| crystal | symmetry | theory | interband ε2 (0.5 eV) | interband ε2 (0.75 eV) | interband ε2 (1 eV) | interband ε2 (1.25 eV) | interband ε2 (1.5 eV) | interband ε2 (2 eV) |
|---|---|---|---|---|---|---|---|---|
| Ba₂CaMg₃ | P4/mmm | r2SCAN | 67 | 37 | 15 | 9.6 | 11 | 11 |
| CaZrCu₂ | P4/mmm | r2SCAN | 62 | 30 | 27 | 15 | 11 | 14 |
| Pr₃Tl₅ | Cmcm | r2SCAN | 58 | 45 | 41 | 31 | 27 | 21 |
| CaYSc₂S₄ | P2/m | r2SCAN | 43 | 16 | 5.6 | 3.1 | 2.3 | 1.6 |